First-principles data

r2SCAN molecular dynamics gives the recoil ejection of AlF from the surface of α-Al₂O₃(0001) originally bare, then O → 2 F substitution at 5.1 per nm² (single trajectory, 7.644 eV kick to the whole AlF group along the outward normal (2 Al-O and 2 Al-F surface bonds, Al 1.15 Å below the topmost atom), 1.37 nm² cell at 0 K, fragment taken as the kicked atoms with the ligands they carried, less any lost on the way) (remark: may be off, as the trajectory didn't conserve energy well) a greatest force pulling the departing fragment back of 4.81 eV/Å and a rise of the departing fragment at the greatest force of 0.82 Å.